DFT results

r2SCAN meta-GGA gives the (100) surface of Fe2NiP in I-4 (8.9 Å film) a density of states N(E) averaged over approximately E_F ± 0.2 eV of 0.614 states/eV per atom, a spin polarization near the Fermi level of -37.86 % and a maximum spin magnetic moment on a single atom of 3.038 Bohr magnetons.

DFT (PBEsol) gives CuIr₃Zn₄ in I4/mmm a single-crystal elastic constant C33 of 251.5 GPa, a single-crystal elastic constant C44 of 119.2 GPa and a ν (Hill average) of 0.342.